{"formula": "Ti2Co12P7", "sg": "#174", "xc": "r²SCAN", "elastic shear modulus [GPa]": 112, "modulus of elasticity in tension [GPa]": 290, "Poisson's ratio": 0.29, "crystallographic density Dx [g cm⁻³]": 7.29, "bulk modulus [GPa]": 231, "A^U": 0.03}
{"formula": "CrMnB", "sg": "#12", "xc": "r²SCAN", "elastic shear modulus [GPa]": 173, "modulus of elasticity in tension [GPa]": 390, "Poisson's ratio": 0.13, "crystallographic density Dx [g cm⁻³]": 6.88, "bulk modulus [GPa]": 174, "A^U": 0.19}
{"formula": "NbRh", "sg": "P2/m", "xc": "r²SCAN", "elastic shear modulus [GPa]": 49.1, "modulus of elasticity in tension [GPa]": 138, "Poisson's ratio": 0.40, "crystallographic density Dx [g cm⁻³]": 10.4, "bulk modulus [GPa]": 229, "A^U": 3.5}
{"formula": "Sc2Pt9In", "sg": "#123", "xc": "r²SCAN", "elastic shear modulus [GPa]": 86.5, "modulus of elasticity in tension [GPa]": 229, "Poisson's ratio": 0.33, "crystallographic density Dx [g cm⁻³]": 17.1, "bulk modulus [GPa]": 219, "A^U": 0.23}
{"formula": "C14H15NO3S", "sg": "#4", "xc": "r2SCAN+rVV10", "elastic shear modulus [GPa]": 5.1, "modulus of elasticity in tension [GPa]": 13.4, "Poisson's ratio": 0.31, "crystallographic density Dx [g cm⁻³]": 1.41, "bulk modulus [GPa]": 11.1, "A^U": 0.73}
{"formula": "Mn2ScTaO6", "sg": "P21/c", "xc": "r2SCAN+U", "elastic shear modulus [GPa]": 88.5, "modulus of elasticity in tension [GPa]": 228, "Poisson's ratio": 0.29, "crystallographic density Dx [g cm⁻³]": 6.35, "bulk modulus [GPa]": 180, "A^U": 0.09}
{"formula": "Sr3Zn3Ga", "sg": "#12", "xc": "r²SCAN", "elastic shear modulus [GPa]": 17.1, "modulus of elasticity in tension [GPa]": 43.5, "Poisson's ratio": 0.27, "crystallographic density Dx [g cm⁻³]": 4.50, "bulk modulus [GPa]": 30.9, "A^U": 0.29}
{"formula": "Zr2NbCu", "sg": "#123", "xc": "r²SCAN", "elastic shear modulus [GPa]": 23.5, "modulus of elasticity in tension [GPa]": 66.1, "Poisson's ratio": 0.41, "crystallographic density Dx [g cm⁻³]": 7.50, "bulk modulus [GPa]": 116, "A^U": 13}
{"formula": "VPd6Au2", "sg": "#189", "xc": "r²SCAN", "elastic shear modulus [GPa]": 43.9, "modulus of elasticity in tension [GPa]": 121, "Poisson's ratio": 0.38, "crystallographic density Dx [g cm⁻³]": 12.9, "bulk modulus [GPa]": 167, "A^U": 0.77}
{"formula": "Ni3Ti-type ZrPt3", "xc": "r²SCAN", "elastic shear modulus [GPa]": 108, "modulus of elasticity in tension [GPa]": 283, "Poisson's ratio": 0.30, "crystallographic density Dx [g cm⁻³]": 17.2, "bulk modulus [GPa]": 241, "A^U": 0.07}
{"formula": "ScIn(AsO4)2", "sg": "#119", "xc": "r²SCAN", "elastic shear modulus [GPa]": 68.8, "modulus of elasticity in tension [GPa]": 180, "Poisson's ratio": 0.31, "crystallographic density Dx [g cm⁻³]": 5.13, "bulk modulus [GPa]": 151, "A^U": 1.1}
{"formula": "Cs3SbS4·H2O", "sg": "#14", "xc": "r2SCAN+rVV10", "elastic shear modulus [GPa]": 8.3, "modulus of elasticity in tension [GPa]": 21.5, "Poisson's ratio": 0.29, "crystallographic density Dx [g cm⁻³]": 3.60, "bulk modulus [GPa]": 16.7, "A^U": 0.43}
{"formula": "Pt2Ga3", "sg": "#164", "xc": "r²SCAN", "elastic shear modulus [GPa]": 45.6, "modulus of elasticity in tension [GPa]": 124, "Poisson's ratio": 0.36, "crystallographic density Dx [g cm⁻³]": 12.2, "bulk modulus [GPa]": 151, "A^U": 0.09}
{"formula": "V2AuN", "sg": "#166", "xc": "r²SCAN", "elastic shear modulus [GPa]": 101, "modulus of elasticity in tension [GPa]": 259, "Poisson's ratio": 0.28, "crystallographic density Dx [g cm⁻³]": 10.5, "bulk modulus [GPa]": 195, "A^U": 0.35}
{"formula": "Rb2SnAs2", "sg": "#72", "xc": "r2SCAN+rVV10", "elastic shear modulus [GPa]": 7.2, "modulus of elasticity in tension [GPa]": 19.3, "Poisson's ratio": 0.35, "crystallographic density Dx [g cm⁻³]": 4.07, "bulk modulus [GPa]": 21.1, "A^U": 5.1}
{"formula": "BaAu6Sb2", "sg": "#123", "xc": "r²SCAN", "elastic shear modulus [GPa]": 8.0, "modulus of elasticity in tension [GPa]": 23.0, "Poisson's ratio": 0.44, "crystallographic density Dx [g cm⁻³]": 12.3, "bulk modulus [GPa]": 65.4, "A^U": 7.4}